First-principles data

Q: What does r²SCAN give for the (10-10) surface of Ca2PdAuAs2 (P-6m2) (ending in half a plane of Ca over PdAs and, on the other side, ending in half a plane of Ca over AuAs)?
A: The surface energy γ̄ (mean of top and bottom surfaces) is 1.14 J m-2 and the mean direction-averaged surface stress (tensile positive) is -0.6 N/m.